At the r²SCAN level, CuMo2SbO8 [C2/c] shows a Cu-site V$_{zz}$ of -2.28 ×10²¹ V/m², an asymmetry parameter of the electric field gradient at Cu of 0.82, a magnitude of e²qQ/h at the Cu site of 12.1 MHz, a highest-frequency Cu NQR line of 6.71 MHz, a Mo-site V$_{zz}$ of -9.80 ×10²¹ V/m² and an asymmetry parameter of the electric field gradient at Mo of 0.69. At the r²SCAN level, Sr3Ni4In2 [C2/m] shows a plasma frequency of 3.47 eV, an RMS Fermi velocity of 3.85 ×10⁵ m/s, a ρ$_0$ × λ of 17.0 ×10⁻¹⁶ Ω m², a ħω_p,min of 2.03 eV, a largest intraband plasma frequency of 4.53 eV and a best-axis ρλ of 11.1 ×10⁻¹⁶ Ω m². According to r²SCAN, CaAu2GaAl [P4/nmm] has a Ca-site V$_{zz}$ of 1.05 ×10²¹ V/m², an asymmetry parameter of the electric field gradient at Ca of 0.00, a magnitude of e²qQ/h at the Ca site of 1.03 MHz, a highest-frequency Ca NQR line of 0.221 MHz, a Ga-site V$_{zz}$ of -3.00 ×10²¹ V/m² and an asymmetry parameter of the electric field gradient at Ga of 0.00. At the r²SCAN level, Y$_{10}$NiAl$_3$ [P6$_3$/mmc] shows a magnitude of e²qQ/h at the Al site of 4.75 MHz and a highest-frequency Al NQR line of 1.27 MHz. According to r²SCAN, SrCoPdAl5 [Imm2] has an average interband ε₂ between 800 and 2500 nm of 35. According to r²SCAN, Li$_2$ZnSn$_2$ [I4$_1$/amd] has an ε$_2$ at 0.5 eV excluding the intraband (Drude) term of 7.4, an ε$_2$ at 0.75 eV excluding the intraband (Drude) term of 19, an ε$_2$ at 1 eV excluding the intraband (Drude) term of 21, an ε$_2$ at 1.25 eV excluding the intraband (Drude) term of 17, an ε$_2$ at 1.5 eV excluding the intraband (Drude) term of 19 and an ε$_2$ at 2 eV excluding the intraband (Drude) term of 24. At the r2SCAN+rVV10 level, K2SrMgBi2 [Pmc21] shows a computed energy band gap of 0.55 eV. At the r²SCAN level, Y$_2$Pt$_2$S$_7$ [Fd$\bar{3}$m] shows an average Bader volume per Y atom of 14.3 Å³, an average Bader volume per Pt atom of 16.5 Å³ and an average Bader volume per S atom of 23.4 Å³. According to r²SCAN, La$_4$Al$_{13}$ [C2/m] has a CIE L* of 84, a CIE a* of 0.00, a yellowness (b*) of 0.00 and a chroma C* of 0.00. At the HSE level, Al$_2$GeTe$_4$ [I$\bar{4}$] shows a computed energy band gap of 0.90 eV. According to r2SCAN+U, ZnCoF6 [P-31c] has an ab-plane effective electron mass of 35 mₑ and an effective mass of electrons along the crystallographic c axis of 46 mₑ. At the HSE level, ErYCu$_2$O$_4$ [P$\bar{3}$m1] (remark: 4f levels left out) shows a computed smallest direct gap of 4.07 eV. According to r2SCAN+rVV10, NaCuThSe3 [Cmcm] has an a-axis hole mass m$_h$,a of 0.76 mₑ, a m*$_h$,∥c of 2.6 mₑ and a m$_h$* along b of 2.9 mₑ. According to r²SCAN, AgCo2Te4 [Fd-3m] has a 5p orbital population per Te atom (occupied states) of 4.3 and a centre of gravity of the occupied Te 5p states with respect to the Fermi energy of -3.42 eV. According to r²SCAN, YMo2Fe5Co5 [P-1] has a total magnetic moment per atom of 1.53 Bohr magnetons per atom. According to r2SCAN+rVV10, PbCl2-type BaBrCl [Pnma] has an average Bader volume per Ba atom of 26.1 Å³, an average Bader volume per Br atom of 37.5 Å³ and an average Bader volume per Cl atom of 28.9 Å³. According to r²SCAN, EuPdZn [Pnma] (remark: metallic, and in good metals electrons carry most of the heat) has a bulk-to-shear modulus ratio of 3.02, a longitudinal sound velocity of 3.40 km s⁻¹, a speed of sound (transverse waves) of 1.63 km s⁻¹, a Debye velocity of 1.83 km s⁻¹, a characteristic Debye temperature Θ of 198 K and a minimum phonon thermal conductivity of 0.49 W m-1 K-1. At the r2SCAN+rVV10 level, C14H10N2NiO4S4 [P-1] shows a mean Bader charge on nitrogen atoms of -1.38 e, a mean Bader charge on hydrogen atoms of 0.22 e, a mean Bader charge on nickel atoms of 0.56 e, a mean Bader charge on carbon atoms of 0.39 e, a mean Bader charge on oxygen atoms of -1.19 e and a mean Bader charge on sulfur atoms of -0.16 e. According to r²SCAN, Mg$_2$PH [R$\bar{3}$m] has a Mg-site V$_{zz}$ of -1.17 ×10²¹ V/m², an asymmetry parameter of the electric field gradient at Mg of 0.00, a magnitude of e²qQ/h at the Mg site of 5.63 MHz, a highest-frequency Mg NQR line of 1.69 MHz, a P-site V$_{zz}$ of 0.25 ×10²¹ V/m² and an asymmetry parameter of the electric field gradient at P of 0.00. At the r²SCAN level, BaCoAl$_6$ [P4/mmm] shows an average interband ε₂ between 800 and 2500 nm of 32. According to r²SCAN, Ra$_2$NpAmO$_6$ [Fm$\bar{3}$m] has an E$_f$ of -3.19 eV atom⁻¹. At the r²SCAN level, HfMn$_6$Ga$_2$Sn$_4$ [P6/mmm] shows a Hf-site μ$_{spin}$ magnitude (incl. SOC) of 0.39 μ_B, a Mn-site μ$_{spin}$ magnitude (incl. SOC) of 3.58 μ_B and a total spin magnetic moment with spin-orbit coupling of 20.23 μB per formula unit. According to r²SCAN, ScPtAlSi [C2/m] has an ε$_2$ at 0.5 eV excluding the intraband (Drude) term of 31, an ε$_2$ at 0.75 eV excluding the intraband (Drude) term of 24, an ε$_2$ at 1 eV excluding the intraband (Drude) term of 20, an ε$_2$ at 1.25 eV excluding the intraband (Drude) term of 24, an ε$_2$ at 1.5 eV excluding the intraband (Drude) term of 28 and an ε$_2$ at 2 eV excluding the intraband (Drude) term of 23. According to r²SCAN, Sr$_2$Ir$_4$GeSb$_3$ [P$\bar{4}$m2] has a 5s orbital population per Sb atom (occupied states) of 1.6, a centre of gravity of the occupied Sb 5s states with respect to the Fermi energy of -10.50 eV, a 5p orbital population per Sb atom (occupied states) of 3.5 and a centre of gravity of the occupied Sb 5p states with respect to the Fermi energy of -4.29 eV.